LaNiGa5 in P4/mmm by r2SCAN meta-GGA => formation energy -0.44 eV atom⁻¹
ZrPtGa in P63/mmc by rev-vdW-DF2 => wavenumber of the lowest-lying optical phonon at the Brillouin zone centre (negative if imaginary) 40.08 1/cm
cobalt platinum fluoride (CoPtF6) in R-3, rhombohedral, -1.6% biaxial strain parallel to (10-10) by SevenNet-l3i5 (machine-learned potential) => ΔE vs. the undeformed cell 1.365 meV/atom, average in-plane stress (σ_xx + σ_yy)/2 (tensile > 0) -1.032 GPa
Cu2HgPbS4 in I-42m, at 1 GPa by r2SCAN meta-GGA => volume change -1.476 %
LiCu3TiTe4 in P-43m by r2SCAN meta-GGA => effective mass of electrons 1.76 m0
Pd-Au-Zn compound PdAuZn in Cm, monoclinic, -2.25% biaxial strain parallel to (001) by HSE06 hybrid DFT => calculated VBM–CBM gap 0.00 eV
Ge4SiSn7 in P3m1, trigonal, +2.4% (0001) biaxial strain, out-of-plane dimension fixed by GFN1-xTB (tight binding) => ΔE vs. the undeformed cell 11.96 meV/atom, average in-plane stress (σ_xx + σ_yy)/2 (tensile > 0) 2.727 GPa
MoO3-II, ε_[001] = -1.5%, uniaxial by r2SCAN+rVV10 => wavenumber of the lowest-lying optical phonon at the Brillouin zone centre (negative if imaginary) 101.8 1/cm
wurtzite-derived N3PZn2, -1% biaxial strain parallel to (010) by DFT (PBEsol) => ΔE vs. the undeformed cell 2.363 meV/atom, average in-plane stress (σ_xx + σ_yy)/2 (tensile > 0) -3.663 GPa
cobalt aluminum silicide (Co2Al2Si) in P-3m1, trigonal, ε_[0001] = -2%, uniaxial by HSE06 hybrid DFT (remark: without LO-TO splitting) => top zone-centre optical mode 416 1/cm
Al2Cu2STe3 in C2, monoclinic by DFT-LDA => mean atomic volume 23.9 Å^3/atom
Mg3S2Se4Sn3 in P-3m1, trigonal by DFT (PBEsol) => density of electronic states g(E) within roughly 0.4 eV on either side of the Fermi level 0.128 states/eV per atom, arithmetic mean of the Voigt and Reuss shear moduli 28.18 GPa, Young's modulus (Voigt–Reuss–Hill average) 73.18 GPa, elastic constant C11 86.04 GPa, elastic constant C12 33.70 GPa, elastic constant C13 52.43 GPa
YScPdCu in F-43m by DFT (PBEsol) => wavenumber of the lowest-lying optical phonon at the Brillouin zone centre (negative if imaginary) 70.89 1/cm, electron-phonon coupling constant λ 0.623, 300 K electron mean free path 3.700 nm
ThCr2Si2-type GdIr2Si2 by DFT-LDA => calculated VBM–CBM gap 0.00 eV
Ni-Ga-Al compound NiGa2Al6 in P-62m, hexagonal by DFT (PBEsol) => mean atomic volume 15.8 Å^3/atom
indium nitride (In5N4) in R-3m, rhombohedral by r2SCAN+D3(BJ) => density of electronic states g(E) within roughly 0.2 eV on either side of the Fermi level 0.073 states/eV per atom
GeNi3Si2 in P4mm, tetragonal, keeping the PtNi3Si2 lattice by MS2 => density of electronic states g(E) within roughly 0.2 eV on either side of the Fermi level 0.455 states/eV per atom
C4Mo2SiTa in P3m1, trigonal by SevenNet-l3i5 (machine-learned potential) (remark: doubtful: it relaxed to a cell whose proportions differ from the given one's by over 8%) => elastic constant C11 266.3 GPa, elastic constant C12 156.2 GPa, elastic constant C13 188.8 GPa, elastic constant C33 304.9 GPa, elastic constant C44 -52.89 GPa
gold tin antimonide (Au3SnSb2) in Fmmm, orthorhombic by HSE06 hybrid DFT => mean atomic volume 23.2 Å^3/atom
Al2BGaP4 in Amm2, orthorhombic by HSE06 hybrid DFT => formation energy -0.42 eV atom⁻¹
Ru-Pt-Al compound Ru4PtAl5 in P4/mmm, tetragonal, keeping the Co4PtAl5 lattice by HSE06 hybrid DFT => calculated VBM–CBM gap 0.00 eV
Cd2OS in P-4m2, tetragonal by PET-OMat-S (machine-learned potential) => Tr(κ_L)/3 at 300 K 6.991 W m⁻¹ K⁻¹, 300 K lattice thermal conductivity (LTC) transverse to the c axis 8.081 W m⁻¹ K⁻¹, c-axis lattice thermal conductivity at 300 K 4.812 W m⁻¹ K⁻¹, mean phonon thermal conductivity κ_ph at 300 K, excluding phonon-isotope scattering 7.168 W m⁻¹ K⁻¹
Y-Pd-Rh compound Y2PdRh in P4/mmm, tetragonal by HSE12s => calculated VBM–CBM gap 0.00 eV
Ti-Ta-In compound TiTaIn2 in P4/mmm, tetragonal by MACE-MPA-0 (machine-learned potential) => wavenumber of the lowest-lying optical phonon at the Brillouin zone centre (negative if imaginary) 79.03 1/cm
indium aluminum sulfide (InAlS3) in R3m, rhombohedral, +0.75% biaxial strain parallel to (0001) by M08-SO => calculated min. direct gap 5.052 eV
CaRu2P2 in I4/mmm, on the lattice of YbRu2P2 by DFT (PBEsol) (remark: without LO-TO splitting) => top zone-centre optical mode 419 1/cm
lead telluride (PbTe3) in P4/mmm, tetragonal by SCAN (remark: doubtful: the k-mesh, or the interpolation on it, may be too coarse) => density of electronic states g(E) within roughly 0.2 eV on either side of the Fermi level 0.391 states/eV per atom, average band velocity magnitude at E_F 11.65 10⁵ m/s
vanadium tungsten molybdenum silicide (VWMoSi6) in Fmm2, orthorhombic by r2SCAN meta-GGA => intrinsic resistivity at 300 K 21.7 uOhm cm
S2SnTe2Ti in P3m1, trigonal by rVV10 => formation energy -0.60 eV atom⁻¹
Ni-Au-Cu compound Ni2AuCu3 in P4/mmm, tetragonal by optB86b-vdW+SOC => calculated VBM–CBM gap 0.00 eV
AlSiZn3 in P6_3mc, hexagonal by DFT-LDA (remark: doubtful: the k-mesh, or the interpolation on it, may be too coarse) => density of electronic states g(E) within roughly 0.2 eV on either side of the Fermi level 0.257 states/eV per atom
NaZnSeH in R-3m by rev-vdW-DF2 => calculated VBM–CBM gap 1.97 eV